First-principles data

At the PBE+D4 level, monoclinic sodium hydroxide ((001) biaxial strain, ε = +2%) (remark: doubtful) shows a harmonic average of the effective mass of holes over crystal directions of 1.367 m_e.
According to rev-vdW-DF2, famatinite-type Ga3AlAs4 (uniaxial [100] strain of +2%) has a harmonic average of the effective mass of holes over crystal directions of 0.092 m_e.
At the WC level, CdZn3Te4 in Cm shows a harmonic average of the effective mass of holes over crystal directions of 0.181 m_e.
According to DFT (PBEsol), monoclinic Cd5ZnS5Se in P2 (uniaxial [001] strain of +1.5%) has a harmonic average of the effective mass of holes over crystal directions of 0.262 m_e, an E_strained − E_unstrained of 0.556 meV per atom and a uniaxial normal stress (compression negative) of 0.558 GPa.
According to DFT (PBEsol), trigonal InBN2 in P3m1 has a harmonic average of the effective mass of holes over crystal directions of 0.342 m_e.
According to DFT (r2SCAN), rhombohedral bismuth ferrite (remark: doubtful) has a harmonic average of the effective mass of holes over crystal directions of 1.357 m_e.
At the DFT (r2SCAN) level, monoclinic Cu2Cd3Sn3O8 in C2 shows a harmonic average of the effective mass of holes over crystal directions of 1.137 m_e.
According to DFT (r2SCAN), In5AlN6 in P31m has a harmonic average of the effective mass of holes over crystal directions of 0.212 m_e.
According to DFT (PBEsol), HfSnS3Se in P3m1 (-1.2% uniaxial strain along [1-100]) (remark: doubtful: the gap is so narrow that the bands may be inverted) has a harmonic average of the effective mass of holes over crystal directions of 0.293 m_e.
According to DFT (LDA), monoclinic GaAl2P3 in Cc ((010) biaxial strain, ε = +1.2%) has a harmonic average of the effective mass of holes over crystal directions of 0.284 m_e.
According to DFT (PBEsol), Y2GeSiO7 in C2/m (remark: doubtful) has a harmonic average of the effective mass of holes over crystal directions of 2.774 m_e.
According to AM05, rock-salt AgBr in Fm-3m (-1% biaxial strain in the (111) plane) (remark: doubtful) has a harmonic average of the effective mass of holes over crystal directions of 0.529 m_e. Measurements on unstrained AgBr (Fm-3m) find a hole mass of 1.1 m_e (polaron mass, cyclotron resonance).